DFT results

At the DD-r2SCAN level, a defect pair of S at the C position and an interstitial H atom in 4H-SiC (in its lowest form at each charge) (remark: not checked against measurements) shows a lowest eigenvalue of the elastic dipole tensor in charge state +1, with the Fermi level at the VBM (positive for lattice expansion) of 16.0 eV, an intermediate principal value of the force dipole tensor (elastic dipole, positive for dilation of the crystal) in the +1 charge state, E_F at the valence band top of 18.5 eV and a maximum eigenvalue of the elastic dipole tensor P_ij for q = +1 and E_F = E_VBM (positive = expansive) of 19.2 eV.